{"formula": "LaPd2Au", "sg": "P4/mmm", "xc": "r²SCAN", "atomic volume [A^3/atom]": 19.5}
{"formula": "Rb₂KInIBr₃", "sg": "Pm, monoclinic", "xc": "r²SCAN", "atomic volume [A^3/atom]": 41.0}